Calculated properties

[r²SCAN] MgRuGe [Pnma], no spin: volume = 16.3 Å³ per atom
[r²SCAN] LiAl(CN₂)₂ [Pnnm, orthorhombic]: volume = 9.8 Å³ per atom
[r²SCAN] Rb₂HgPtCl₆ [I4/mmm, tetragonal]: volume = 29.6 Å³ per atom
[r2SCAN+rVV10] Fr2NbOF5 [I4mm]: volume = 21.9 Å³ per atom
[r²SCAN] Sr2YWO6 [P21/c]: volume = 13.9 Å³ per atom
[PBE] La₃Cr₂N₆ [I4/mmm, tetragonal]: volume = 13.5 Å³ per atom
[r²SCAN] Y₂NiFeO₆ [P2₁/c, monoclinic]: volume = 10.9 Å³ per atom
[PBE] CuInP2S6 [Cc]: volume = 24.7 Å³ per atom
[r2SCAN+U] Rb₆V₁₁O₂₈ [Cm, monoclinic]: volume = 15.7 Å³ per atom
[r2SCAN+rVV10] NaLiB3O [I4/mmm]: volume = 9.2 Å³ per atom
[r²SCAN] NaRu(PO₄)₂ [C2/m, monoclinic]: volume = 12.5 Å³ per atom
[r²SCAN] Ta₃B₃C [Cmcm, orthorhombic]: volume = 10.3 Å³ per atom